Calculated properties

formula & symmetry & case & method & result \\
\hline
O₃SnZn & C2/m, no. 12 & (001) facet, 11.6 Å slab & rigid-ion Morse (force field) & surface energy 1.06 J/m² \\
ordered PtGe₀.₅Si₀.₅ & P2₁/m, no. 11 & - & optB88-vdW & formation energy -0.48 eV per atom \\